[r²SCAN] Ca2CrNbO6 (P21/c): bulk modulus B_0 = 183 GPa
[r2SCAN+rVV10] radium fluoride RaF2 (#225): D_calc = 6.83 g/cc, energy above the convex hull of competing phases = -811 meV atom⁻¹, cohesion energy = 5.26 eV per atom [measured: density = 6.75 g/cm³ (C1)]
[G0W0 with spin-orbit coupling] PbY2F8 (C2/m): calculated energy band gap = 8.4 eV
[G0W0 from r2SCAN (with r2SCAN's spin-orbit coupling added)] sodium indium chloride Na5InCl8 (#65): calculated spin-orbit-corrected G0W0 minimum direct gap = 7.25 eV, calculated minimum direct gap minus fundamental gap from G0W0 with spin-orbit coupling = 0.10 eV
[r²SCAN] tetragonal Si2W, (101) surface: surface formation energy = 2.3 J/m²
[r2SCAN+rVV10] KNa4Cl5 (C2/m): D_calc = 2.20 g/cc, energy above the convex hull of competing phases = 18 meV atom⁻¹, cohesion energy = 3.36 eV per atom
[derived from AFQMC on cohesion (with the RPA's size correction)] Ba2O6TeZn (#225): correlation energy contribution to cohesion = 2.15 eV per atom
[r²SCAN] yttrium cobalt boride YCo4B4 (#137): volume = 10 Å^3/atom
[r²SCAN] MoNiSi (Pnma): shear modulus G = 102 GPa, Young's modulus E = 268 GPa
[r²SCAN] B2Co5SiTi2 (#127): D_calc = 7.16 g/cc, energy above the convex hull of competing phases = 58 meV atom⁻¹, cohesion energy = 5.54 eV per atom, Fermi-level density of states = 0.47 per eV per atom
[HSE06] magnesium mercury sulfide Mg4HgS5 (#160): volume = 23 Å^3/atom
[r²SCAN] calcium nickel nitride CaNiN (#131), (103) surface, non-spin-polarized: surface formation energy = 1.5 J/m²
[r²SCAN] Ta6AlSb (Pm-3), (111) surface: vacuum work function = 3.9 eV
[HSE06] AgAs2MnO7 (#5): volume = 13 Å^3/atom
[r2SCAN+rVV10] I6PdSe2 (#2), (01-2) surface: surface formation energy = 0.2 J/m²
[r2SCAN+U] HoVO3 (Pnma): D_calc = 7.91 g/cc, energy above the convex hull of competing phases = -44 meV atom⁻¹